First-principles data

When LaNiIn4 (Cmcm) is calculated with r2SCAN meta-GGA, the rms displacement along one axis at 0 K (La) is 0.038 Å, the rms displacement along one axis at 0 K (Ni) is 0.046 Å and the rms displacement along one axis at 0 K (In) is 0.041 Å.